First-principles data

ωB97X-D3(BJ) gives gaseous N2F2⁺ (doublet, cation of: difluorodiazene) a N–F bond length of 1.277 Å and a R_N–N of 1.199 Å.